Calculated properties

Compound, Symmetry, Theory, Remark, Single-crystal elastic constant C11 [GPa], Single-crystal elastic constant C12 [GPa], Single-crystal elastic constant C13 [GPa], Single-crystal elastic constant C33 [GPa], Single-crystal elastic constant C44 [GPa]
CuMnS2, R-3m, SevenNet-0 (machine-learned potential), not the ground state, 96.36, 60.79, 53.51, 112.2, -17.29